First-principles data

C₁₈H₄I₄N₄S₄ (P1̄) (at 2 GPa) was studied in LDA (remark: doubtful), where its electron effective mass m* equals 1.00 mₑ.